Calculated properties

r2SCAN gives Os1 Si1 Zr1 (space group P-62m) (spin-unpolarized) a density of 10.75 g/cc, a cohesive energy per atom of 7.06 eV atom⁻¹ and a DOS at the Fermi level of 0.44 per eV per atom.